Calculated properties

We ran r²SCAN+rVV10 on a film of ZrSe₂(0001) [P3̄m1] on Bi₂Te₃(0001) [R3̄m] and found that its ideal work of separation (W_sep) is 0.243 J/m^2, its minimum distance across the interface d_min is 3.58 Å and its interfacial dipole shift is 0.200 eV.